α-cristobalite SiO₂(101) with single silanols (one OH per surface Si) at 4.9 per nm², reaction O-H* + Y(MeCp)3 → O-Y(MeCp)2* + MeCpH (first ligand exchange), cell cross-section 1.63 nm² parallel to the surface
functional: r2SCAN+rVV10
Y-O bond length of the newly formed bond in the product: 2.18 angstrom